Simulation summary

Crystal, Functional, Result
Co(0001)/LiTaO₃(112̄0) (lithium niobate type), r2SCAN+rVV10, interface distance d_int 1.51 angstrom
Fm3̄m Rb₂S(111) on a P3₁21 AlAsO₄(0001) substrate, r2SCAN+rVV10 with HSE06 band edges, barrier height for holes going from Rb₂S to AlAsO₄ 3.01 eV; barrier height for electrons going from AlAsO₄ to Rb₂S -0.257 eV